Calculated properties

Within r2SCAN, O interstitial near the amorphous HfO2/amorphous Al2O3 interface (1.9 Å into the amorphous Al2O3 from interface 1, bonded to 1 Al + 2 Hf at charge +2, bonded to 2 Al + 1 Hf at charge -2) (remark: one site in one model; the glass itself may hold the carrier; the defect moves or rebonds away from this site; not converged with the cell's size; its depth differs with its charge; the same calculation in HSE06 missed its lab check) is found to have a (+2/0) charge transition level above the a-HfO2 VBM of 0.03 eV. N_O defect near the interface between amorphous HfO2 and the amorphous SiO2 beneath it (1.3 Å into the amorphous HfO2 from interface 1, at a site bonded to 3 Hf) was studied in HSE06 (remark: one site in one model; a metastable level; includes a wider rearrangement of the stack; not converged with the cell's size; this method missed its lab check), where its (+2/+1) charge transition level above the a-HfO2 VBM equals 2.51 eV, its separation between the amorphous HfO2 conduction-band edge and the +2/+1 trap level, E_C − E_t equals 3.05 eV, its (+2/+1) charge transition level above the a-SiO2 VBM equals 3.32 eV, its separation between the amorphous SiO2 conduction-band edge and the +2/+1 trap level, E_C − E_t equals 4.15 eV, its (+1/0) charge transition level above the a-HfO2 VBM equals 2.07 eV and its separation between the amorphous HfO2 conduction-band edge and the +1/0 trap level, E_C − E_t equals 3.49 eV.